Simulation summary

Li5InN2Te (P4/mmm) by rSCAN -> theoretical E_gap 0.83 eV
trigonal ordered MgBr1.5I0.5 (P3m1), external pressure of 2 GPa by GW (G₀W₀@LDA) -> theoretical E_gap 4.73 eV